Simulation summary

compound  symmetry  theory  result
MgAlB14  Imma  r²SCAN  electron occupation of the 3p subshell per aluminum atom 1.3; centre of gravity of the occupied Al 3p states with respect to the Fermi energy -9.75 eV; electron occupation of the 2p subshell per boron atom 2.4; centre of gravity of the occupied B 2p states with respect to the Fermi energy -6.94 eV
ThFe4Al8  I4/mmm  r²SCAN  electron occupation of the 6d subshell per thorium atom 3.2; centre of gravity of the occupied Th 6d states with respect to the Fermi energy -2.83 eV; electron occupation of the 5f subshell per thorium atom 0.6; centre of gravity of the occupied Th 5f states with respect to the Fermi energy -1.47 eV; electron occupation of the 3d subshell per iron atom 6.9; centre of gravity of the occupied Fe 3d states with respect to the Fermi energy -2.18 eV
AgLaPb  #186  r²SCAN  electron occupation of the 6s subshell per lead atom 1.5; centre of gravity of the occupied Pb 6s states with respect to the Fermi energy -9.10 eV; electron occupation of the 6p subshell per lead atom 3.1; centre of gravity of the occupied Pb 6p states with respect to the Fermi energy -2.09 eV
CuMn5O16P4  #4  r2SCAN+U  electron occupation of the 3d subshell per copper atom 9.2; mean energy of the filled copper 3d states measured from the valence band edge -2.62 eV; electron occupation of the 3d subshell per manganese atom 5.2; mean energy of the filled manganese 3d states measured from the valence band edge -2.57 eV; electron occupation of the 3p subshell per phosphorus atom 1.0; mean energy of the filled phosphorus 3p states measured from the valence band edge -6.57 eV
Ag3AsO4  #218  r²SCAN  electron occupation of the 2p subshell per oxygen atom 5.0; mean energy of the filled oxygen 2p states measured from the valence band edge -4.04 eV
Ag6Au12Pd  #148  r²SCAN  electron occupation of the 4d subshell per palladium atom 9.5; centre of gravity of the occupied Pd 4d states with respect to the Fermi energy -2.12 eV; electron occupation of the 4d subshell per silver atom 9.9; centre of gravity of the occupied Ag 4d states with respect to the Fermi energy -4.60 eV; electron occupation of the 5d subshell per gold atom 9.8; centre of gravity of the occupied Au 5d states with respect to the Fermi energy -4.30 eV
Pb3Ga2Cl8  C2/m  r2SCAN+rVV10  electron occupation of the 3p subshell per chlorine atom 5.4; mean energy of the filled chlorine 3p states measured from the valence band edge -2.83 eV
CoCuLa3  #2  r²SCAN  electron occupation of the 5d subshell per lanthanum atom 2.3; centre of gravity of the occupied La 5d states with respect to the Fermi energy -1.54 eV; electron occupation of the 4f subshell per lanthanum atom 0.2; centre of gravity of the occupied La 4f states with respect to the Fermi energy -1.41 eV; electron occupation of the 3d subshell per cobalt atom 7.9; centre of gravity of the occupied Co 3d states with respect to the Fermi energy -1.75 eV